Simulation summary

| Compound | Symmetry | System | Method | Result |
|---|---|---|---|---|
| WCo3Al2 | P4/mmm | (110) surface, 5.8 Å film | r2SCAN meta-GGA | mean distance to the nearest neighbour 2.438 Å; distance between the film's outermost nuclei 4.175 Å; shortest distance between two atoms 2.399 Å |
| CaPd2Sn(100) surface | Pna21, No. 33 | 11.2 Å thick film | r2SCAN meta-GGA | mean distance to the nearest neighbour 2.721 Å; distance between the film's outermost nuclei 10.21 Å; shortest distance between two atoms 2.592 Å |
| AgCu2(11-20) surface | P-3m1, No. 164 | 6.7 Å thick film | r2SCAN meta-GGA | mean distance to the nearest neighbour 2.492 Å; distance between the film's outermost nuclei 5.732 Å; shortest distance between two atoms 2.405 Å |
| YSc4Hf | Amm2 | (010) surface, 9.8 Å film | DFT (PBEsol) | mean distance to the nearest neighbour 3.046 Å; distance between the film's outermost nuclei 8.568 Å; shortest distance between two atoms 2.889 Å |
| Au2NiZn2 | - | (001)-oriented film, ~11 Å thick, indexed on the ordered crystal's axes, outermost Zn replaced by Li | DFT (PBEsol) | mean distance to the nearest neighbour 2.561 Å; height between the outermost atoms 9.196 Å; distance from a replaced site to the nearest atom of the rest of the film 2.598 Å |
| TaPt2 | Cmcm | (001) surface, 4.7 Å film | r2SCAN meta-GGA | mean distance to the nearest neighbour 2.599 Å; distance between the film's outermost nuclei 2.283 Å; shortest distance between two atoms 2.599 Å |
| Rb(001) surface | I4/mmm, No. 139 | 16.0 Å thick film | r2SCAN meta-GGA | mean distance to the nearest neighbour 4.982 Å; distance between the film's outermost nuclei 13.96 Å; shortest distance between two atoms 4.959 Å |
| AuPd4Sn(100) surface | C2/m, No. 12 | 4.2 Å thick film | r2SCAN meta-GGA | mean distance to the nearest neighbour 2.693 Å; distance between the film's outermost nuclei 2.648 Å; shortest distance between two atoms 2.648 Å |
| BaSrBiAt | R3m | (11-20) surface, 7.5 Å film | HSE06 hybrid DFT | mean distance to the nearest neighbour 3.340 Å; distance between the film's outermost nuclei 5.216 Å; shortest distance between two atoms 3.210 Å |
| Cd4HgS4Se(010) surface | Imm2, No. 44 | 8.3 Å thick film | HSE06 hybrid DFT | mean distance to the nearest neighbour 2.500 Å; distance between the film's outermost nuclei 6.803 Å; shortest distance between two atoms 2.467 Å |
| IrMgNiSc(110) surface | F-43m, No. 216 | 8.8 Å thick film | r2SCAN meta-GGA | mean distance to the nearest neighbour 2.605 Å; distance between the film's outermost nuclei 7.048 Å; shortest distance between two atoms 2.523 Å |
| ordered Mg0.5Cd0.5Te(010) surface | C2/m, No. 12 | 6.3 Å thick film | r2SCAN meta-GGA | mean distance to the nearest neighbour 2.916 Å; distance between the film's outermost nuclei 4.291 Å; shortest distance between two atoms 2.786 Å |